formula, symmetry, functional, remark, energy of mixing from P2S3 and P2Se3 in the P21/c structure [meV/atom]
ordered P2Se2.75S0.25, P1, PBE0-1/3, doubtful: it includes the strain energy of another functional's geometry, -1.339